First-principles data

Q: What does r2SCAN meta-GGA give for Al6 Sc1 Zr2 [P6/mmm]?
A: The average atomic basin volume of scandium from Bader analysis is 12.1 Å^3, the average atomic basin volume of zirconium from Bader analysis is 16.5 Å^3 and the average atomic basin volume of aluminum from Bader analysis is 19.5 Å^3.

Q: What does r2SCAN+U give for Co1 Na1 O6 Sm1 W1 [P2₁]?
A: The average atomic basin volume of sodium from Bader analysis is 8.1 Å^3, the average atomic basin volume of samarium from Bader analysis is 14.4 Å^3, the average atomic basin volume of cobalt from Bader analysis is 9.1 Å^3, the average atomic basin volume of tungsten from Bader analysis is 8.6 Å^3 and the average atomic basin volume of oxygen from Bader analysis is 12.9 Å^3.

Task: estimate the r2SCAN meta-GGA result for Bi2GaO5 [C2/c].
Answer: average atomic basin volume of bismuth from Bader analysis 18.1 Å^3, average atomic basin volume of gallium from Bader analysis 9.2 Å^3 and average atomic basin volume of oxygen from Bader analysis 15.7 Å^3

Q: What does r2SCAN meta-GGA give for N3 Na4 Ta1 [Ibca]?
A: The average atomic basin volume of sodium from Bader analysis is 9.2 Å^3, the average atomic basin volume of tantalum from Bader analysis is 13.4 Å^3 and the average atomic basin volume of nitrogen from Bader analysis is 22.3 Å^3.